DFT results

clean W(110), ordered monolayer of the phosphonic acid C10H6F17O3P (R-PO(OH)2 → RPO3H* + ½ H2, R = 1H,1H,2H,2H-perfluorodecyl), areal density 3.54 nm⁻², 1-molecule supercell by rev-vdW-DF2 (remark: this kind of calculation missed its lab check) => coating thickness t (highest atom of the surface before coating to highest atom of the monolayer, H ignored) 15.7 Å
clean Ru(0001), ordered monolayer of the alkyne C20H38 (R-C≡CH → RCC* + ½ H2, R = octadecyl), areal density 5.29 nm⁻², 1-molecule supercell by rev-vdW-DF2 (remark: this kind of calculation missed its lab check) => coating thickness t (highest atom of the surface before coating to highest atom of the monolayer, H ignored) 24.7 Å
clean Cu(111), ordered monolayer of the carboxylic acid C7HF5O2 (R-COOH → RCOO* + ½ H2, R = pentafluorophenyl), areal density 3.04 nm⁻², 1-molecule supercell by rev-vdW-DF2 (remark: this kind of calculation missed its lab check) => coating thickness t (highest atom of the surface before coating to highest atom of the monolayer, H ignored) 6.3 Å
bare α-Al2O3(0001), ordered monolayer of the carboxylic acid C7H6O2 (R-COOH → RCOO* + H*, R = phenyl, H* on a surface anion), 3.41 molecules per nm², 2 per cell by rev-vdW-DF2 (remark: this kind of calculation missed its lab check) => coating thickness t (highest atom of the surface before coating to highest atom of the monolayer, H ignored) 6.5 Å
bare Mo(110), ordered monolayer of the alkyne C6H10 (R-C≡CH → RCC* + ½ H2, R = butyl), 4.77 molecules per nm², 1 per cell by rev-vdW-DF2 (remark: this kind of calculation missed its lab check) => coating thickness t (highest atom of the surface before coating to highest atom of the monolayer, H ignored) 5.9 Å
bare Cu2O(111), ordered monolayer of the alcohol C12H26O (R-OH → RO* + H*, R = dodecyl, H* on a surface anion), 4.84 molecules per nm², 3 per cell by rev-vdW-DF2 (remark: this kind of calculation missed its lab check; a non-stoichiometric surface may be more stable; not every molecule is bonded to the surface; protons moved, so the layer isn't quite the equation's product; includes a rearrangement of the surface) => coating thickness t (highest atom of the surface before coating to highest atom of the monolayer, H ignored) 14.3 Å
adsorbate-free anatase TiO2(101), ordered monolayer of the phosphonic acid C2H7O3P (R-PO(OH)2 → RPO3H* + H*, R = ethyl, H* on a surface anion), areal density 2.58 nm⁻², 1-molecule supercell by rev-vdW-DF2 (remark: this kind of calculation missed its lab check) => coating thickness t (highest atom of the surface before coating to highest atom of the monolayer, H ignored) 4.3 Å